Ba2IrNi (space group #160) by HSE06+D3(BJ) → electronic DOS in a window of about ±0.2 eV centered on the Fermi energy 0.364 states/eV per atom, electron spin polarization in an energy window around EF 28.32 %, largest local magnetic moment (spin contribution) 0.101 μB